Simulation summary

* ordered NaTa₀.₅Nb₀.₅O₃ (R3), +1% biaxial strain in the (0001) plane: SevenNet-l3i5 (machine-learned potential) elastic strain energy 2.254 meV per atom, mean in-plane normal stress in the tension-positive convention 2.679 GPa